Computed values

Formula, Space group, Case, Functional, Remark, Result, observed
BaCaAl4O8, Pm, -0.75% biaxial strain in the (100) plane, r2SCAN meta-GGA, -, calculated Eg 4.81 eV, -
CH4, I-43m, -, r2SCAN0, -, calculated Eg^dir 10.50 eV; median ħω of optical transitions 14.90 eV, -
Hf-Ir compound Hf2Ir, I4/mcm, -, DFT (PBEsol), -, density of states within about 0.2 eV of the Fermi energy 0.944 states/eV per atom, -
Fe-Sn compound Fe3Sn, P6_3/mmc, under uniaxial strain of -0.5% in the [1-100] direction, AM05, -, density of states within about 0.2 eV of the Fermi energy 0.679 states/eV per atom; spin polarization near the Fermi level -11.88 %; maximum local spin moment 2.211 Bohr magnetons, "unstrained Fe3Sn (D0_19, P63/mmc): ordered moment 2.27 μB (for Fe, 77 K)"
Ni-Pt-Cu compound NiPt5Cu4, P4/mmm, -, PET-OMat-S (machine-learned potential), -, V/N 13.7 Å^3/atom, -
In3Al2PSb4, C2, "+3% biaxial strain in (001), no Poisson relaxation", HSE06 hybrid DFT, doubtful: two programs disagree under PBEsol, strain-induced change in total energy 20.02 meV atom⁻¹, -
LuMn2Sn2, I4/mmm, -1.5% biaxial strain in the (100) plane, HSE06 hybrid DFT, not the ground state, magnetic moment per atom 0.00 μB per atom, -
CrB-type NbB, Cmcm, -, r2SCAN meta-GGA, -, density of states within about 0.2 eV of the Fermi energy 0.230 states/eV per atom; Fermi velocity averaged over the Fermi surface 6.128 10⁵ m/s, -